Calculated properties

| formula | functional | remark | harmonic free energy of adsorption at 10 Pa and 200 °C [eV] | harmonic free energy of adsorption at 10 Pa and 300 °C [eV] | harmonic free energy of adsorption at 10 Pa and 400 °C [eV] |
|---|---|---|---|---|---|
| CH2CH2CH2CH2CH2CH2 ring adsorbed on Cu(111) | r2SCAN+rVV10//rev-vdW-DF2 | the same calculation in rev-vdW-DF2 missed its lab check on binding energies | 0.42 | 0.64 | 0.85 |